At the r2SCAN+rVV10 with HSE06 band edges level, the BaTiO3(100) [Amm2]/PbS(100) [Fm-3m] heterointerface shows a valence band step from the substrate to the film of -2.47 eV and a conduction band step from the substrate to the film of 0.607 eV.
According to r2SCAN+rVV10, AgInSe2(103) [I-42d] with a Ti2InN(0001) [P6_3/mmc] overlayer has a shortest nearest-neighbour distance across the interface of 2.51 Å and an interface dipole Δ of -0.422 eV.
At the r2SCAN+rVV10 with HSE06 band edges level, TiNBr on PtTe2 (remark: unreliable, as it has next to no gap) shows a conduction band step from the bottom layer to the top layer of -0.894 eV.
At the r2SCAN+rVV10 level, Ca2Al2O5(110) [Ima2] with a VH2(111) [Fm-3m] overlayer, fit 2 shows a shortest nearest-neighbour distance across the interface of 1.90 Å and an interface dipole Δ of 1.14 eV.
At the r2SCAN+rVV10 level, Al2O3(100) [C2/m] with a HfRu(100) [Pm-3m] overlayer shows a shortest nearest-neighbour distance across the interface of 2.34 Å and an interface dipole Δ of 1.86 eV.
According to r2SCAN+rVV10, Ag(100) [Fm-3m] with a Nb3B2(100) [P4/mbm] overlayer, fit 2 has a work per unit area to separate the interface into two free surfaces of 2.67 J/m^2, a shortest nearest-neighbour distance across the interface of 2.38 Å and a ΔΦ (film relative to the substrate) of -0.305 eV.
At the r2SCAN+rVV10 level, the rock salt-structured MgO(001)–Mg(0001) interface shows a film–substrate separation of 2.91 Å.
According to G0W0@r2SCAN, cubic MgO2 has a calculated direct bandgap E_g,dir (G0W0 with SOC) of 8.29 eV and a calculated difference between the direct and fundamental band gaps (G0W0+SOC) of 0.13 eV.